DFT results

At the r2SCAN + spin-orbit coupling level, hole transport in C₆H₆CaCl₂N₂O (space group #7) (remark: The holes are so heavy that they may hop rather than move in bands, which the calculation assumes) shows a thermopower S with 1e+18 carriers/cm³ at 900 K of 846 μV/K, a thermopower S with 1e+19 carriers/cm³ at 900 K of 648 μV/K, a thermopower S with 1e+20 carriers/cm³ at 900 K of 450 μV/K and a thermopower S with 1e+21 carriers/cm³ at 900 K of 253 μV/K. At the r2SCAN + spin-orbit coupling level, free carriers (electrons) in chalcopyrite copper gallium telluride (space group #122) (remark: The undoped crystal's own electrons and holes change the coefficient by 10 μV/K or more up to 10¹⁸ per cm³ at 900 K, and the second set's often at heavier doping and lower temperature too. Those values hang on the gap, and on giving electrons and holes the same relaxation time. r2SCAN usually makes a gap too narrow. HSE06 gives these bands a gap of 1.18 eV) shows a thermopower S with 1e+18 carriers/cm³ at 900 K of -369 μV/K, a thermopower S with 1e+19 carriers/cm³ at 900 K of -402 μV/K, a thermopower S with 1e+20 carriers/cm³ at 900 K of -241 μV/K and a thermopower S with 1e+21 carriers/cm³ at 900 K of -108 μV/K.